Simulation summary

* Ge2SSe3 [C2], -0.8% uniaxial strain along [001]: PET-MAD-S 1.6 (machine-learned potential) lowest q = 0 optical phonon frequency ν$_{opt}$ (minus sign if imaginary) 60.50 cm^-1
* trigonal Hf$_{3}$NbFe$_{8}$ [P3m1, no. 156]: PET-OMat-S (machine-learned potential) lowest q = 0 optical phonon frequency ν$_{opt}$ (minus sign if imaginary) 70.33 cm^-1
* cubic ZrRu$_{3}$C [Pm$\bar{3}$m, no. 221]: DFT (PBE) lowest q = 0 optical phonon frequency ν$_{opt}$ (minus sign if imaginary) 158.7 cm^-1
* cubic Ge$_{3}$As$_{4}$ [I$\bar{4}$3d, no. 220], +1.6% biaxial strain in the (001) plane, other dimensions held: DFT (PBEsol) lowest q = 0 optical phonon frequency ν$_{opt}$ (minus sign if imaginary) 41.18 cm^-1
* vanadium disulfide, two-dimensional crystal, +0.75% uniaxial strain in its plane, at right angles to a shortest lattice vector: revPBE lowest q = 0 optical phonon frequency ν$_{opt}$ (minus sign if imaginary) 192.1 cm^-1
* tetragonal Co$_{2}$ZrSi$_{2}$ [I4/mmm, no. 139], -2.25% uniaxial strain along [110]: SevenNet-0 (machine-learned potential) lowest q = 0 optical phonon frequency ν$_{opt}$ (minus sign if imaginary) 130.2 cm^-1
* orthorhombic Na$_{2}$PtO$_{2}$ [Immm, no. 71], -1.2% biaxial strain in the (001) plane: DFT (LDA) lowest q = 0 optical phonon frequency ν$_{opt}$ (minus sign if imaginary) 140.3 cm^-1
* cadmium iodide, two-dimensional crystal: MACE-MPA-0 (machine-learned potential) lowest q = 0 optical phonon frequency ν$_{opt}$ (minus sign if imaginary) 44.04 cm^-1
* Li5AgTe3 [P-62m]: PET-OMAD-S (machine-learned potential) lowest q = 0 optical phonon frequency ν$_{opt}$ (minus sign if imaginary) -47.05 cm^-1
* tetragonal CuAgCl$_{2}$ [P$\bar{4}$m2, no. 115], at 3 GPa: PBE+D4 lowest q = 0 optical phonon frequency ν$_{opt}$ (minus sign if imaginary) -104.0 cm^-1
* cubic lead hafnate [Pm$\bar{3}$m, no. 221], on the lattice of PbTiO3: PET-MAD-S 1.6 (machine-learned potential) lowest q = 0 optical phonon frequency ν$_{opt}$ (minus sign if imaginary) -162.4 cm^-1
* YIrC2 [Amm2]: PET-OMat-S (machine-learned potential) lowest q = 0 optical phonon frequency ν$_{opt}$ (minus sign if imaginary) 137.6 cm^-1
* Mn2TeSe [R-3m]: PET-OMat-S (machine-learned potential) lowest q = 0 optical phonon frequency ν$_{opt}$ (minus sign if imaginary) 77.78 cm^-1
* tetragonal TiNb$_{2}$CN$_{2}$ [I4mm, no. 107]: PET-OMat-S (machine-learned potential) lowest q = 0 optical phonon frequency ν$_{opt}$ (minus sign if imaginary) 145.7 cm^-1
* tetragonal indium(I) selenide [I4/mmm, no. 139], on the lattice of Ag2Se: DFT (PBEsol) lowest q = 0 optical phonon frequency ν$_{opt}$ (minus sign if imaginary) 137.0 cm^-1
* ZrTiCo2As2 [P-4m2]: DFT (LDA) lowest q = 0 optical phonon frequency ν$_{opt}$ (minus sign if imaginary) 144.4 cm^-1
* rhombohedral ordered AlP$_{0.4}$As$_{0.6}$ [R3m, no. 160]: rev-vdW-DF2 lowest q = 0 optical phonon frequency ν$_{opt}$ (minus sign if imaginary) 55.44 cm^-1
* rhombohedral B$_{6}$N$_{5}$P [R32, no. 155]: GFN1-xTB (tight binding) lowest q = 0 optical phonon frequency ν$_{opt}$ (minus sign if imaginary) -236.2 cm^-1
* In2GaAlO6 [R3]: SevenNet-l3i5 (machine-learned potential) lowest q = 0 optical phonon frequency ν$_{opt}$ (minus sign if imaginary) 133.8 cm^-1
* B2PN [P-4m2]: GFN1-xTB (tight binding) lowest q = 0 optical phonon frequency ν$_{opt}$ (minus sign if imaginary) 387.7 cm^-1
* monoclinic In$_{2}$SbBr [Cm, no. 8]: PBE+D3(BJ) lowest q = 0 optical phonon frequency ν$_{opt}$ (minus sign if imaginary) 22.32 cm^-1
* cubic perovskite barium titanate, +0.5% uniaxial strain along [110]: PET-MAD-S 1.6 (machine-learned potential) lowest q = 0 optical phonon frequency ν$_{opt}$ (minus sign if imaginary) -223.1 cm^-1
* Al2AsSb [Pmn21], on the lattice of Ga2AsSb: DFT (r2SCAN) lowest q = 0 optical phonon frequency ν$_{opt}$ (minus sign if imaginary) 65.12 cm^-1
* orthorhombic AgAlSeS [I2$_{1}$2$_{1}$2$_{1}$, no. 24], -3% biaxial strain in the (001) plane: PBEsol+D3 lowest q = 0 optical phonon frequency ν$_{opt}$ (minus sign if imaginary) -30.10 cm^-1